Calculated properties

Within r2SCAN+D3(BJ), HfNbPtS6 (P3m1) (-1% uniaxial strain along [11-20]) is found to have a D(E) averaged from about 0.2 eV below to about 0.2 eV above E_F of 0.257 states/eV per atom, a total energy per atom referenced to zero strain of 1.012 meV per atom and an axial stress under uniaxial loading (tensile positive) of -1.550 GPa.

Within r2SCAN, Ta3P4 (Immm) is found to have a D(E) averaged from about 0.2 eV below to about 0.2 eV above E_F of 0.390 states/eV per atom.